[r²SCAN] tetragonal KBa3Nb4O12 in P4/mmm, No. 123, neutral interstitial niobium (Nb(i)), 40-atom cell: maximum host-atom displacement Δr_max = 0.468 angstrom
[HSE] double perovskite Cs2NaSbCl6 in Fm-3m, No. 225, neutral interstitial lithium (Li(i)), 30-atom cell: maximum host-atom displacement Δr_max = 1.566 angstrom